Simulation summary

Task: estimate the r2SCAN result for Al segregated at the Σ9 (114)[1-10] symmetric tilt grain boundary in fcc Ir (substitutional at the most compressed Ir site, one solute per 1.25 nm²) (remark: this method missed its lab check).
Answer: E_seg relative to a substitutional site in bulk Ir (negative if bound) 0.13 eV